{"formula": "hydroxylated α-Al2O3(0001) (15.3 bridging OH/nm²)", "case": "Si atom (in C6H15O3Si; bonded to 3 O, and to O of the surface) of the adsorbed product of the step O-H* + Si(OEt)4 → O-Si(OEt)3* + EtOH, adsorbed at a surface density of 0.73 × 10¹⁴ per cm²", "xc": "PBEsol ΔSCF on r²SCAN+rVV10 geometries", "remark": "not checked against measurements; the product may have lower forms", "core-level Si 2p3/2 binding-energy shift (relative to Si bonded to 4 O in gaseous Si(OEt)4) [eV]": -0.72}
{"formula": "pristine AlN (10-10) facet", "case": "Si atom (bonded to 4 F) of intact adsorbed SiF4, adsorbed at a surface density of 1.08 × 10¹⁴ per cm²", "xc": "r²SCAN ΔSCF on r²SCAN+rVV10 geometries", "remark": "not checked against measurements; at best metastable, as a reacted form is lower; less sure, as electrons probably drifted into a level that the hole pulls down", "Si 2p3/2 chemical shift referenced to the silicon atom bonded to 4 F in the free SiF4 molecule [eV]": -0.20, "final-state relaxation contribution to the Si 2p3/2 chemical shift from silicon bonded to 4 fluorine atoms in the free SiF4 molecule [eV]": -1.89}
{"formula": "pristine RuAl (110) facet", "case": "Si atom (bonded to 2 N and 2 C) of intact adsorbed SiMe2(NMe2)2, adsorbed at a surface density of 1.00 × 10¹⁴ per cm²", "xc": "RPBE ΔSCF on r²SCAN+rVV10 geometries", "remark": "not checked against measurements; the hole is probably overscreened in this small cell", "core-level Si 2p3/2 binding-energy shift (relative to Si bonded to 2 N and 2 C in gaseous SiMe2(NMe2)2, after adding the adsorbate-free surface's work function) [eV]": 0.56}
{"formula": "clean amorphous InGaZnO4 surface", "case": "Si atom (in H2ISi; bonded to 2 H and I, and to O of the surface) of reacted SiH2I2 (split into H2ISi (on O) and I (on Zn)), adsorbed at a surface density of 0.86 × 10¹⁴ per cm²", "xc": "r²SCAN ΔSCF on r²SCAN+rVV10 geometries", "remark": "not checked against measurements; one small patch, and a learned potential made the glass; other products may be lower", "chemical shift of the silicon 2p3/2 binding energy relative to Si with 2 H and 2 I neighbours in SiH2I2 vapour [eV]": -0.69, "initial-state contribution to the Si 2p3/2 core-level shift relative to Si bonded to 2 H and 2 I in gas-phase SiH2I2 [eV]": -0.08, "final-state contribution to the Si 2p3/2 core-level shift relative to Si bonded to 2 H and 2 I in gas-phase SiH2I2 [eV]": -0.61}